First-principles data

Na5NpO6 (space group C2/m)
functional: r2SCAN, of the electrons alone, at long wavelengths
optical index n: 1.792
n_max − n_min: 0.032

monoclinic K2YSbSe4 (space group P2/m)
functional: r2SCAN+rVV10
atomic volume: 28.7 Å³ per atom

trigonal TlZnMoO4(OH) (space group P31)
functional: r2SCAN+rVV10
mean refractive index change per unit pressure: 37.99 10⁻³ per GPa
largest longitudinal-mode acousto-optic figure of merit: 82 10⁻¹⁵ s³/kg
largest Brillouin scattering figure of merit n⁷p²/ρv: 648 10⁻⁹ m² s/kg

orthorhombic intermetallic Nb5Ga13 (space group Cmmm)
functional: PBEsol, quasi-harmonic to first order
DFT-PBEsol average linear TEC in the range 300–1000 K: 11.2 ×10⁻⁶ K⁻¹
average linear thermal expansion coefficient at 300 K (PBEsol): 10.7 ×10⁻⁶ K⁻¹
PBEsol Grüneisen parameter γ at 300 K: 1.73
αV BT (300 K, PBEsol): 4.34 MPa/K

tetragonal lithium hexafluorotitanate (space group P42/mnm)
functional: r²SCAN
shear modulus G: 33 GPa
E-modulus: 83 GPa

rhombohedral K2SnGeBr6 (space group R3)
functional: r2SCAN+rVV10
atomic volume: 35.2 Å³ per atom

monoclinic strontium metavanadate (space group C2/m)
functional: r²SCAN
net magnetization: 0.00 Bohr magnetons per atom

ThCN (space group C2/m)
functional: r2SCAN+rVV10
calculated Eg: 1.39 eV

BaPdF4 (space group I4/mcm)
functional: r²SCAN
atomic volume: 17.3 Å³ per atom

cubic perovskite CaPdH3
functional: r²SCAN
formation energy from the elements: -0.58 eV per atom

monoclinic MgHgCd2Te4 (magnesium mercury cadmium telluride) (space group C2)
functional: r2SCAN+rVV10
net magnetization: 0.00 Bohr magnetons per atom

tetragonal SrRu2P2 (strontium ruthenium phosphide) (space group I4/mmm)
functional: GGA-PBEsol
resistivity of a square wire of width 8 nm at 300 K: 40.2 μΩ cm

monoclinic yttrium metaborate (space group C2)
functional: GGA-PBEsol
remark: without LO-TO splitting
highest-frequency Γ mode without LO–TO splitting: 1482 cm-1

cubic Ca3AsH3 (space group Pm-3m)
functional: derived from G0W0 from r2SCAN (with r2SCAN's spin-orbit coupling added)
calculated absolute difference between the G0W0+SOC band gap and 0.95 eV: 3.33 eV

trigonal Li15Mg6Cu15Sb4 (lithium magnesium copper antimonide) (space group P-3m1)
functional: GGA-PBEsol
density ρ: 4.49 g/cm^3
Fermi-level density of states: 0.24 per eV per atom

monoclinic caesium azide (space group C2/m)
functional: HSE
calculated minimum vertical gap between the valence and conduction bands: 5.60 eV